Calculated properties

formula  symmetry  case  theory  remark  result
Fe<sub>3</sub>NiSb<sub>3</sub>As<sub>5</sub>  #6  -  AM05  -  spin polarisation of the electronic states near the Fermi level 0.52 %; largest local magnetic moment (spin contribution) 0.547 Bohr magnetons
SrBeTiPb<sub>2</sub>  #129  biaxially strained by +1.5% in the (001) plane, cell otherwise fixed  MS2  -  spin polarisation of the electronic states near the Fermi level 22.11 %
La<sub>2</sub>MoN<sub>2</sub>O<sub>2</sub>  #187  under 3 GPa pressure  PBEsol  doubtful  spin polarisation of the electronic states near the Fermi level -15.73 %
WTi<sub>3</sub>O<sub>8</sub>  #12  -  TPSS  doubtful: the result may owe much to the strain of another method's geometry  spin polarisation of the electronic states near the Fermi level 26.78 %; largest local magnetic moment (spin contribution) 0.583 Bohr magnetons
HfCr<sub>4</sub>C<sub>5</sub>  #166  -  PBEsol  -  spin polarisation of the electronic states near the Fermi level 48.03 %; largest local magnetic moment (spin contribution) 1.199 Bohr magnetons
MnPb  #198  -  PBEsol  -  spin polarisation of the electronic states near the Fermi level -45.02 %; largest local magnetic moment (spin contribution) 3.301 Bohr magnetons
Sr2CoMoO6  Fm-3m  pressurized to 4.5 GPa  PBE  doubtful  spin polarisation of the electronic states near the Fermi level -2.01 %; largest local magnetic moment (spin contribution) 1.297 Bohr magnetons
SrFe<sub>2</sub>TiO<sub>6</sub>  #155  -  PBEsol  not the ground state; doubtful  spin polarisation of the electronic states near the Fermi level -54.65 %
CdCuO2  P3m1  +2.4% uniaxial strain along [0001], other dimensions held  PBEsol  -  spin polarisation of the electronic states near the Fermi level -33.91 %; tension-positive uniaxial stress 4.487 GPa
LaAgV2O6  P4/mmm  pressurized to 8 GPa  PBEsol  doubtful  spin polarisation of the electronic states near the Fermi level 9.89 %
MoVN<sub>2</sub>  #123  lattice parameters set to ZrVN<sub>2</sub> values  PBEsol  doubtful  spin polarisation of the electronic states near the Fermi level 20.47 %; largest local magnetic moment (spin contribution) 1.005 Bohr magnetons
Co8Si3Ge  Pm  -3% uniaxial strain along [010], other dimensions held  PBEsol  -  spin polarisation of the electronic states near the Fermi level -3.97 %; largest local magnetic moment (spin contribution) 0.255 Bohr magnetons; tension-positive uniaxial stress -13.51 GPa